Within a collision-limit estimate on PBE0-D3(BJ) with Lindemann falloff, the gas-phase reaction CoH(PF3)4 → CoH(PF3)3 + PF3 (remark: not checked against measurements) is found to have a decadic logarithm of the maximum rate coefficient in s⁻¹ at 300 °C in 100 Pa of N$_{2}$ of 2.3.
the gas-phase reaction Ni(CH2CHCH2)Cp → NiHCp + CH2CCH2 was studied in transition-state theory on ωB97M(2)//PBE0-D3(BJ) with Lindemann falloff (remark: the same calculation in ωB97M-V missed its lab check on main-group rates; the saddle lies below the separated products; far from the other functionals; a bond opens before this saddle, over an unknown barrier; the products need a change of spin), where its decadic logarithm of the maximum rate coefficient in s⁻¹ at 300 °C in 100 Pa of N$_{2}$ equals -14.9.
Within a collision-limit estimate on ωB97M-V//PBE0-D3(BJ) with Lindemann falloff, the gas-phase reaction Al(CH3)Br2 → Al(CH3)Br + Br (remark: not checked against measurements) is found to have a decadic logarithm of the maximum rate coefficient in s⁻¹ at 300 °C in 100 Pa of N$_{2}$ of -21.8.
the gas-phase reaction Al(Me-amd)I2 → AlI2 + Me-amd (Me-amd: N,N'-dimethylacetamidinate) was studied in a collision-limit estimate on CCSD(T)//PBE0-D3(BJ) with Lindemann falloff (remark: not checked against measurements; the program warned about an electronic state), where its decadic logarithm of the maximum rate coefficient in s⁻¹ at 300 °C in 100 Pa of N$_{2}$ equals -25.7.
the gas-phase reaction IrCl3 → IrCl2 + Cl was studied in a collision-limit estimate on PBE0-D3(BJ) with Lindemann falloff (remark: not checked against measurements; spin-orbit coupling is treated only roughly), where its decadic logarithm of the maximum rate coefficient in s⁻¹ at 300 °C in 100 Pa of N$_{2}$ equals -9.9.
the gas-phase reaction CH2CCHNH2 → CHCCHNH2 + H was studied in a collision-limit estimate on ωB97M(2)//PBE0-D3(BJ) with Lindemann falloff (remark: not checked against measurements), where its decadic logarithm of the maximum rate coefficient in s⁻¹ at 300 °C in 100 Pa of N$_{2}$ equals -15.1.